Simulation summary

V3GaN (Cmcm), (130) surface, ending in Ga over 3 V / DFT-r2SCAN / work function φ: 4.35 eV
UCr5P3 (P21/m), (10-1) surface, ending in U over 2 Cr / DFT-r2SCAN / work function φ: 3.18 eV
YbMn$_{4}$Al$_{8}$ (I4/mmm, no. 139), (1 0 1) surface plane, top layer a half-occupied layer of Al, then Al and Mn$_{2}$Al$_{2}$ / DFT-r2SCAN / work function φ: 4.29 eV
HoCuSi (P63/mmc), (0001) surface, ending in CuSi over Ho / DFT-r2SCAN / work function φ: 5.05 eV
La2Ni2Al (C2/c), (001) surface, ending in Al over La / DFT-r2SCAN / work function φ: 3.44 eV
V$_{7}$S$_{8}$ (P$\bar{1}$, no. 2), (1 1 0) surface plane, top layer 2 S, then V / DFT-r2SCAN / work function φ: 5.10 eV
ScZrNi4Al2 (P-6m2), (10-10) surface, ending in 2 Al over ZrNi2 / DFT-r2SCAN / work function φ: 4.12 eV
ErCoGa$_{5}$ (P4/mmm, no. 123), (1 0 0) surface plane, top layer ErCoGa$_{2}$, then 3 Ga / DFT-r2SCAN / work function φ: 4.12 eV
Ti$_{6}$Pt$_{7}$Al$_{16}$ (Fm$\bar{3}$m, no. 225), (1 0 0) surface plane, top layer 4 Al, then Ti / DFT-r2SCAN / work function φ: 4.31 eV
FePd2 (I4/mmm), (101) surface, ending in half a plane of Fe over Pd / DFT-r2SCAN / work function φ: 4.40 eV
Y$_{2}$Pd$_{5}$Si$_{2}$ (P4/mmm, no. 123), (0 0 1) surface plane, top layer 2 Pd, then Si / DFT-r2SCAN / work function φ: 4.20 eV
MnCo$_{2}$Ga$_{3}$ (P4/mmm, no. 123), (1 0 0) surface plane, top layer a half-occupied layer of MnCo$_{2}$, then 3 Ga / DFT-r2SCAN / work function φ: 4.17 eV
ZrCo$_{4}$Zn (F$\bar{4}$3m, no. 216), (1 1 0) surface plane, top layer a half-occupied layer of Co, then ZrCo$_{2}$Zn / DFT-r2SCAN / work function φ: 4.20 eV
LaPdIn$_{2}$ (Cmcm, no. 63), (0 2 1) surface plane, top layer La, then In / DFT-r2SCAN / work function φ: 3.41 eV
Sc9Al3N2 (P-3m1), (10-10) surface, ending in 2 Sc over ScAlN, 2 Sc and ScAlN / DFT-r2SCAN / work function φ: 3.35 eV
LaTaGe$_{3}$ (P6$_{3}$/mmc, no. 194), (10$\bar{1}$1) surface plane, top layer a half-occupied layer of Ge, then Ge / DFT-r2SCAN / work function φ: 4.28 eV
PtGeSe (Pca2$_{1}$, no. 29), (0 2 1) surface plane, top layer Se, then Pt, a half-occupied layer of Ge, Se, Pt, 2 Ge and Se / DFT-r2SCAN / work function φ: 4.82 eV
ordered Hg$_{0.2}$Cd$_{0.8}$O (I4/m, no. 87), (1 0 0) surface plane, top layer CdO, then CdO and CdO / DFT-r2SCAN / work function φ: 4.78 eV
CuHg$_{2}$InSe$_{4}$ (Cm, no. 8), (1 0 0) surface plane, top layer 2 Se, then Cu / r²SCAN+rVV10 / work function φ: 6.19 eV
AlMo$_{4}$S$_{8}$ (F$\bar{4}$3m, no. 216), (3 1 1) surface plane, top layer S, then S, Al (out of AlMo) and 2 Mo / DFT-r2SCAN / work function φ: 5.34 eV
cubic YSn$_{3}$, (1 0 0) surface plane, top layer 2 Sn, then YSn / DFT-r2SCAN / work function φ: 4.40 eV
NiPt (R$\bar{3}$m, no. 166), (10$\bar{1}$1) surface plane, top layer Ni, then Pt / DFT-r2SCAN / work function φ: 4.73 eV
Ca$_{5}$Zn$_{3}$ (I4/mcm, no. 140), (1 0 1) surface plane, top layer Ca, then Ca and Zn / DFT-r2SCAN / work function φ: 2.67 eV
La3Se4 (I-43d), (110) surface, ending in half a plane of La over Se / r²SCAN+rVV10 / work function φ: 2.57 eV
Sc$_{6}$Pd$_{7}$Al$_{16}$ (Fm$\bar{3}$m, no. 225), (1 0 0) surface plane, top layer 4 Al, then Sc / DFT-r2SCAN / work function φ: 4.33 eV
Sr$_{2}$Pt$_{2}$Ge (Fdd2, no. 43), (1 0 0) surface plane, top layer Sr, then Pt / DFT-r2SCAN / work function φ: 2.77 eV
Y$_{3}$Mg$_{3}$IrPdCu (P$\bar{6}$, no. 174), (10$\bar{1}$0) surface plane, top layer a half-occupied layer of Mg, then Pd / DFT-r2SCAN / work function φ: 3.48 eV
YRu$_{2}$Ge$_{2}$ (I4/mmm, no. 139), (0 0 1) surface plane, top layer Y, then Ge / DFT-r2SCAN / work function φ: 2.51 eV
laitakarite (Bi$_{4}$Se$_{3}$) (R$\bar{3}$m, no. 166), (0001) surface plane, top layer Bi, then Bi / r²SCAN+rVV10 / work function φ: 4.42 eV
Chevrel-phase Mo$_{3}$Te$_{4}$, (11$\bar{2}$0) surface plane, top layer Te, then Te / DFT-r2SCAN / work function φ: 5.19 eV
B33 HfNi, (0 2 1) surface plane, top layer Ni, then Ni / DFT-r2SCAN / work function φ: 4.19 eV
V$_{8}$N (P4$_{2}$/mnm, no. 136), (1 1 0) surface plane, top layer V, then 2 V / DFT-r2SCAN / work function φ: 3.65 eV